DFT results

PdNi2Al3 (P4/mmm, no. 123), (101) surface, 5.5 Å thick film / HISS (remark: doubtful: it includes the strain energy of another functional's geometry) / surface energy γ: 2.2 J/m2